Computed values

- VOCl₃ + HCOOH → VO(HCOO)Cl₂ + HCl (gas-phase protonolysis): transition-state theory with Eckart tunneling on ωB97M-V//ωB97X-D3(BJ) (remark: this method missed its lab check on rates) decadic logarithm of the fraction of reactive collisions in the infinite-pressure limit at 100 °C -9.6, decadic logarithm of the fraction of reactive collisions in the infinite-pressure limit at 200 °C -8.7, decadic logarithm of the fraction of reactive collisions in the infinite-pressure limit at 300 °C -8.1, decadic logarithm of the fraction of reactive collisions in the infinite-pressure limit at 400 °C -7.6
- hexagonal La₂O₃ (No. 164), Sn dopant on a La site, spin magnetic moments of 0 and 1 μB in charge states +1 and 0, respectively, metastable in charge state 0: DD-r2SCAN (remark: one charge is never the lowest (negative U); one vibration describes it poorly; from an extrapolated curve; such values missed their lab check) S (q = 0, from the q = +1 geometry) 91
- Ge_Ga point defect close to the interface of amorphous Al₂O₃ on amorphous InGa₃Zn₂O₈, site in the amorphous InGa₃Zn₂O₈ film, 0.6 Å off interface 1, CN = 4 (O): HISS (remark: one site in one model; shallow levels aren't counted) only stable charge state within the gap of amorphous InGa₃Zn₂O₈ 1 e
- RuTi (No. 221), O interstitial, energetically preferred site, O with 2 Ru and 4 Ti neighbors, H₂O as the O source, H₂ released: r2SCAN+rVV10 on rescaled r2SCAN geometries (remark: not checked against measurements) E_sol (no ZPE) 0.84 eV, ZPE-corrected solution energy (ZPE from r2SCAN) 0.62 eV